Calculated properties

Formula & Case & Method & Remark & Result \\
\hline
the aqueous cleavage of the Ge-O bond of Ge(GeH3)2(OH)-OGeH3 (a cluster model of germanium's native oxide) by HF with H3O⁺ & 3 further explicit waters, etchant at 1 mol/L, its parts already together, direct path with no adduct & r²SCAN-D4/SMD//B3LYP-D4 & this method missed its lab check; the change with temperature is unreliable; a lower path may exist & per-bond log10 TST rate (rate in s⁻¹) for 1 M preassociated etchant at T = 80 °C 8.0 \\
C_O+F near the a-SiO₂/a-InGaZnO₄ interface (model 2) & 6.6 Å into the amorphous InGaZnO4 from interface 1 & r2SCAN & one site in one model; the glass itself may hold the carrier; includes a wider rearrangement of the stack; an unsure charge correction; the same calculation in HSE06 missed its lab check & (+5/+3) charge transition level above the a-InGaZnO₄ VBM 1.45 eV \\
hydroxylated α-Al2O3(1-102), with 4.1 terminal OH and 4.1 bridging OH per nm², after adsorbing 3.3 HCl per nm² & reaction HCl(g) → HCl(surface, split or whole), 1.22 nm² cell & rev-vdW-DF2//r²SCAN+rVV10 & not checked against measurements; the starting surface has a lower form & average reaction energy from zero to this coverage -1.86 eV; mean reaction energy between 1.6 nm⁻² and this coverage -1.66 eV \\
amorphous ZrB₂ with one Zr atom replaced by In & mean over sites & PBEsol on r²SCAN geometries & not checked against measurements; a learned potential made the glass; sites were chosen for an easy hop of the host's atom & solute–vacancy binding energy for an adjacent Zr vacancy (positive = attraction) 0.31 eV \\